First-principles data

1. low-density a-InGaZnO<sub>4</sub> (ρ = 4.75 g/cm³), Ga atom (bonded to 4 O; 3.86 Å from the defect) at an O vacancy (charge 0; the missing O was bonded to 1 In, 1 Ga and 1 Zn; nearest metals In at 1.5 Å, Zn at 1.7 Å, Ga at 2.7 Å, Zn at 2.9 Å and Zn at 3.5 Å): r2SCAN (remark: such values missed their lab check; a learned potential made the glass; includes a lasting rearrangement of the glass) C_Q(⁷¹Ga) -17.6 MHz, quadrupolar asymmetry 0.69